Simulation summary

- monoclinic HfO2 (space group P21/c), Co on Hf's site, net spin 4 μB at charge -1 and 3 μB at charge -2: DD-r²SCAN (remark: such values missed their lab check) Franck–Condon energy E_FC in final charge state -1, from the ground-state geometry of initial charge state -2 0.99 eV, S (q = -1, from the q = -2 geometry) 21, energy of the effective phonon mode at charge -1, 1D configuration coordinate for the -1/-2 transition 41 meV, Franck–Condon energy E_FC in final charge state -2, from the ground-state geometry of initial charge state -1 1.05 eV, S (q = -2, from the q = -1 geometry) 23, energy of the effective phonon mode at charge -2, 1D configuration coordinate for the -1/-2 transition 39 meV
- α-quartz SiO2 (space group P3221), S on O's site next to a vacancy of O, net spin 0 μB at charge 0 and 1 μB at charge -1: HISS (remark: the same atoms are lower as another defect; such values missed their lab check) Franck–Condon energy E_FC in final charge state 0, from the ground-state geometry of initial charge state -1 1.82 eV, S (q = 0, from the q = -1 geometry) 62, energy of the effective phonon mode at charge 0, 1D configuration coordinate for the 0/-1 transition 25 meV, energy of the effective phonon mode at charge -1, 1D configuration coordinate for the 0/-1 transition 26 meV, PL band width W(0 K) for hole capture by the -1 state 0.65 eV
- β-N4Si3, Pt_i, overall spin moment 0 μB when the defect charge is 0, 1 μB when it is -1: HSE06 (remark: one charge is never the lowest (negative U); such values missed their lab check) Franck–Condon energy E_FC in final charge state 0, from the ground-state geometry of initial charge state -1 1.05 eV, S (q = 0, from the q = -1 geometry) 19, energy of the effective phonon mode at charge 0, 1D configuration coordinate for the 0/-1 transition 49 meV, Franck–Condon energy E_FC in final charge state -1, from the ground-state geometry of initial charge state 0 1.09 eV, S (q = -1, from the q = 0 geometry) 20, energy of the effective phonon mode at charge -1, 1D configuration coordinate for the 0/-1 transition 49 meV
- wurtzite GaN (space group P63mc), Li on Ga's site, net spin 3 μB at charge +1 and 2 μB at charge 0: r2SCAN (remark: the same atoms are lower as another defect; the spin is unsure; one charge would lose its carrier to a band; from an extrapolated curve; such values missed their lab check) Franck–Condon energy E_FC in final charge state +1, from the ground-state geometry of initial charge state 0 0.19 eV, S (q = +1, from the q = 0 geometry) 3.3